At the DD-RSH-CAM level, the tantalum interstitial (Ta_{i}) in aluminum nitride (remark: a lower state may be missing; spin-orbit coupling matters here, and is left out; less sure for a partly filled d or f shell; a charge may not be stable; this method missed its lab check) shows a charge-state transition level (-1/-2) referenced to the VBM of 6.18 eV and a charge-state transition level (-1/-2) under the CBM of 0.22 eV.